Compound, Space group, Case, Theory, Remark, Result
Cs2UO2Cl4, C2/m, "+2.25% biaxial strain in the (001) plane, other dimensions held", DD-RSH-CAM, -, computed smallest direct gap 7.172 eV
GaGdO3, Cmcm, -, r2SCAN meta-GGA, doubtful: it includes the strain energy of another functional's geometry, formation energy -2.89 eV/atom
HfRu6Sn, P4/mmm, -, DFT (PBEsol), -, volume 14.9 Å³/atom
Be2HgZn2Se5, R3m, -, HSE06 hybrid DFT, -, computed band gap 1.55 eV